Computed values

Calculations on HfVO₄ [No. 65] (-1.5% uniaxial strain along [001]) with PBE+U yield a highest spin moment of any atom of 1.039 Bohr magnetons.
Calculations on SrCa₂Ni₃O₆ [No. 65] with PBE yield a formation energy of -1.79 eV atom⁻¹.